Simulation summary

With r2SCAN, we obtain for an In atom (bonded to 6 O; 2.23 Å from the defect) at an O vacancy (charge +2; the missing O was bonded to 3 In and 1 Zn; nearest metals In at 2.2 Å, Zn at 2.3 Å, In at 2.4 Å, In at 2.6 Å and Ga at 3.1 Å) in amorphous InGaZnO4 (a-InGaZnO4) (remark: not checked against measurements; a learned potential made the glass; without the cell's charged background, about 0.2 eV higher per unit of positive charge; with the core hole its sign may differ) an initial-state In 1s core-level binding energy shift relative to the In average in the defect-free film of 0.96 eV and an initial-state In 1s core-level binding energy shift relative to the same atom in the defect-free structure of 0.55 eV.